According to r2SCAN, Li₂Mn₃SeO₈ in R-3m, #166 has a total magnetic moment per atom of 0.9 μB per atom.
According to WC, intermetallic CaBeTiPb₂ in P4/nmm, #129 has a total magnetic moment per atom of 0.0 μB per atom.
At the mBJ level, the magnesium nickel oxide MgNiO₂ in R-3m, #166 shows a total magnetic moment per atom of 0.0 μB per atom.
According to PBE+U, the rubidium potassium vanadium fluoride Rb₂KVF₇ in P4/mbm, #127 has a total magnetic moment per atom of 0.1 μB per atom.
According to r2SCAN, nickel in Fm-3m, #225 has a total magnetic moment per atom of 0.8 μB per atom. Experimentally, Ni (Fm-3m) has a saturation moment per atom of 0.61 μB (fcc, 298 K).
At the optB86b-vdW level, intermetallic MnFePd₆ in P4/mmm, #123 (with the lattice vectors of MnFeNi₆) shows a total magnetic moment per atom of 1.0 μB per atom.
According to r²SCAN+rVV10, CrZn₃As₂Cl₂ in Cmm2, #35 has a total magnetic moment per atom of 0.5 μB per atom.
According to RPBE, a sheet of Fe2SeTe has a total magnetic moment per atom of 0.9 μB per atom.
At the PBE+U level, LiMnSiO4 in P212121 shows a total magnetic moment per atom of 0.6 μB per atom.
According to LDA, the silver copper manganese arsenide AgCuMn₂As₂ in Pm, #6 (uniaxially strained by +1.5% along [100], zero transverse strain) has a total magnetic moment per atom of 0.0 μB per atom.
At the r2SCAN level, the potassium lithium manganese oxide KLiMnO₃ in Cmcm, #63 shows a total magnetic moment per atom of 0.0 μB per atom.
At the PBEsol level, the sodium iron manganese oxide NaFeMnO₄ in Imma, #74 ([001] axis strained uniaxially by -0.75%) shows a total magnetic moment per atom of 0.3 μB per atom.
At the PBEsol level, Nd2Li3Ag in R-3m (+3% uniaxial strain along [0001], other dimensions held) (remark: doubtful: the cells may be in different spin or electronic states, so their differences needn't come from the stated change) shows a total magnetic moment per atom of 1.5 μB per atom.
According to rev-vdW-DF2, the iron niobium selenide FeNbSe₄ in P2/m, #10 (under an applied pressure of 2 GPa) has a total magnetic moment per atom of 0.1 μB per atom.
At the PBE level, the hafnium titanium tantalum oxide HfTi₂TaO₈ in Cmmm, #65 shows a total magnetic moment per atom of 0.1 μB per atom.
At the PBE level, cobalt ferrite in Fd-3m, #227 ((001) in-plane biaxial strain of +1.5%) shows a total magnetic moment per atom of 0.7 μB per atom. As measured, unstrained CoFe2O4 (spinel, Fd-3m) has a saturation moment per atom of 0.529 μB.